{"formula": "bare (0001) face of beta-Si3N4", "case": "C atom (in C8H19N2Si; bonded to 3 H and C; one of 6 alike) of reacted SiH2(NHtBu)2 (split into C8H19N2Si (on N and Si), H (on Si) and 2 × H (on N)), coverage 0.67 per nm²", "xc": "PBEsol ΔSCF on r2SCAN+rVV10 geometries", "remark": "its lab check passed, but had no case like this; the surface is metastable, as it has a lower form; other products may be lower", "C 1s core-level binding energy (CLBE, from the surface's pre-adsorption vacuum level, aligned to one measured peak) [eV]": 289.86}
{"formula": "zinc-blende ZnS(110), with one H2S for each top Zn, a third of them split into SH and H", "case": "C atom (in C2H6In; bonded to 3 H and In; one of 2 alike) of the adsorbed product of the step S-H* + InMe3 → S-InMe2* + CH4, coverage 0.82 per nm²", "xc": "PBEsol ΔSCF on r2SCAN+rVV10 geometries", "remark": "its lab check passed, but had no case like this; the surface is metastable, as it has a lower form; the product may have lower forms", "C 1s core-level binding energy (CLBE, from the surface's pre-adsorption vacuum level, aligned to one measured peak) [eV]": 288.59}
{"formula": "clean (10-10) surface of GaN", "case": "C atom (bonded to O and Mo; one of 5 alike) of intact adsorbed Mo(CO)6, coverage 1.01 per nm²", "xc": "HSE06 ΔSCF on r2SCAN+rVV10 geometries", "remark": "its lab check passed, but had no case like this; less sure, as electrons probably drifted into a level that the hole pulls down", "C 1s core-level binding energy (CLBE, from the surface's pre-adsorption vacuum level, aligned to one measured peak) [eV]": 292.41}
{"formula": "(10-10) surface of AlN with one NH2 group bound to each outermost aluminum atom and one hydrogen atom to each outermost nitrogen atom", "case": "C atom (in C2H5Zn; bonded to 2 H, C and Zn) of the adsorbed product of the step N-H* + ZnEt2 → N-ZnEt* + C2H6, coverage 1.08 per nm²", "xc": "r2SCAN ΔSCF on r2SCAN+rVV10 geometries", "remark": "its lab check passed, but had no case like this; the product may have lower forms", "C 1s core-level binding energy (CLBE, from the surface's pre-adsorption vacuum level, aligned to one measured peak) [eV]": 288.02}
{"formula": "bare GaAs(110)", "case": "C atom (bonded to H, O and 2 C) of intact adsorbed iPrOH, coverage 0.74 per nm²", "xc": "r2SCAN ΔSCF on r2SCAN+rVV10 geometries", "remark": "its lab check passed, but had no case like this", "C 1s core-level binding energy (CLBE, from the surface's pre-adsorption vacuum level, aligned to one measured peak) [eV]": 292.00}
{"formula": "hydroxyl-covered monoclinic HfO2(-111) with OH densities of 2.3 nm⁻² (terminal) and 2.3 nm⁻² (bridging)", "case": "C atom (in C6H14O2Ti; bonded to H, O and 2 C; C-O 1.45 Å, C-C 1.52 Å) of the adsorbed product of the step O-H* + O-Ti(OiPr)3* → (O)2Ti(OiPr)2* + iPrOH (earlier: Ti(OiPr)4 binds at O-H and loses OiPr as iPrOH), coverage 0.76 per nm²", "xc": "HSE06 ΔSCF on r2SCAN+rVV10 geometries", "remark": "its lab check passed, but had no case like this; the product may have lower forms", "C 1s core-level binding energy (CLBE, from the surface's pre-adsorption vacuum level, aligned to one measured peak) [eV]": 290.92}
{"formula": "(101) surface of α-cristobalite SiO2 with a single-silanol density of 4.9 nm⁻²", "case": "C atom (in C5HCuF6O2; bonded to O and 2 C; one of 2 alike) of the adsorbed product of the step O-H* + Cu(hfac)2 → O-Cu(hfac)* + Hhfac, coverage 0.61 per nm²", "xc": "PBEsol ΔSCF on r2SCAN+rVV10 geometries", "remark": "its lab check passed, but had no case like this; the product may have lower forms; less sure, as electrons probably drifted into a level that the hole pulls down", "C 1s core-level binding energy (CLBE, from the surface's pre-adsorption vacuum level, aligned to one measured peak) [eV]": 293.52}
{"formula": "bare C54-TiSi2(001)", "case": "C atom (bonded to H, N and 2 C; one of 2 alike) of intact adsorbed SiH3(NiPr2), coverage 0.64 per nm²", "xc": "r2SCAN ΔSCF on r2SCAN+rVV10 geometries", "remark": "its lab check passed, but had no case like this; the thin slab distorts; the surface is metastable, as it has a lower form; a bond of the surface opens; the hole is probably overscreened in this small cell; a charge-transfer final state, so the main line may lie higher", "C 1s BE (vs. EF, one-point calibration to experiment) [eV]": 286.15}
{"formula": "O(2×1)/Mo(110) with threefold-hollow adsorption at θ_O = 0.5", "case": "C atom (in C8H21N2Si; bonded to 2 H, N and C; one of 4 alike) of reacted SiH2(NEt2)2 (split into C8H21N2Si (on O) and H (on Mo)), coverage 0.55 per nm²", "xc": "RPBE ΔSCF on r2SCAN+rVV10 geometries", "remark": "its lab check passed, but had no case like this; other products may be lower", "C 1s BE (vs. EF, one-point calibration to experiment) [eV]": 285.65}
{"formula": "bixbyite In2O3 exposing an adsorbate-free (111) plane", "case": "C atom (bonded to H and 2 C; one of 5 alike) of intact adsorbed aniline, coverage 0.56 per nm²", "xc": "r2SCAN ΔSCF on r2SCAN+rVV10 geometries", "C 1s core-level binding energy (CLBE, from the surface's pre-adsorption vacuum level, aligned to one measured peak) [eV]": 290.34}
{"formula": "am-Ta2O5 with a surface OH concentration of 4.7 per nm²", "case": "C atom (in C3H8AlO2; bonded to H, O and 2 C) of the adsorbed product of the step O-AlMe(OiPr)* + H2O → O-Al(OH)(OiPr)* + CH4 (earlier: AlMe2(OiPr) monomer binds at O-H and loses Me as CH4), coverage 0.79 per nm²", "xc": "PBEsol ΔSCF on r2SCAN+rVV10 geometries", "remark": "its lab check passed, but had no case like this; one small patch, and a learned potential made the glass; the surface is metastable, as it has a lower form; the product may have lower forms", "C 1s core-level binding energy (CLBE, from the surface's pre-adsorption vacuum level, aligned to one measured peak) [eV]": 290.79}
{"formula": "NH-terminated TiN(111) (1 ML of NH on the sites of the next N layer)", "case": "C atom (in C9H21O3Ti; bonded to 3 H and C; one of 6 alike) of the adsorbed product of the step N-H* + Ti(OiPr)4 → N-Ti(OiPr)3* + iPrOH, coverage 1.08 per nm²", "xc": "RPBE ΔSCF on r2SCAN+rVV10 geometries", "remark": "its lab check passed, but had no case like this; an idealized termination; the product may have lower forms; the hole is probably overscreened in this small cell", "C 1s BE (vs. EF, one-point calibration to experiment) [eV]": 286.16}